Simulation summary

Formula	Symmetry	Case	Method	Remark	Result
ZrMoSi	P6̄2m	-	r2SCAN+rVV10	-	density of states within about 0.2 eV of the Fermi level 1.031 states/eV per atom; energy relative to the Pnma structure 94.29 meV/atom
MnFe₃Co₂Pt₄	Pmm2	-	HSE03	-	density of states within about 0.2 eV of the Fermi level 0.316 states/eV per atom; spin polarisation near the Fermi level -35.51 %; largest spin moment on one atom 3.902 μB
In₃Se₂S	Immm	-	MS-B86bl	-	density of states within about 0.2 eV of the Fermi level 0.420 states/eV per atom
PdAlCl6	P-1	-	GAM	doubtful: the average over energy may be far from the value at the Fermi level itself, and can even change the other way	density of states within about 0.2 eV of the Fermi level 0.654 states/eV per atom
CaAuGa6	P4/mmm	at 5 GPa	DFT-LDA	-	density of states within about 0.2 eV of the Fermi level 0.242 states/eV per atom
CdGeSe	P3m1	-	DFT-LDA	-	density of states within about 0.2 eV of the Fermi level 0.336 states/eV per atom; mean Fermi velocity 7.433 10⁵ m/s; shear modulus (Hill average) 26.08 GPa; Young's modulus (Hill average) 68.37 GPa; elastic constant C11 96.04 GPa; elastic constant C12 27.63 GPa
Ti₂PdNiSi₄	Pm	uniaxial [010] strain of -3.6%	r²SCAN	-	density of states within about 0.2 eV of the Fermi level 0.385 states/eV per atom; energy relative to the unstrained cell 4.004 meV/atom; uniaxial stress, positive in tension -1.815 GPa
Ru₂PtAl₃	P4/mmm	-	rMGGAC	-	density of states within about 0.2 eV of the Fermi level 0.382 states/eV per atom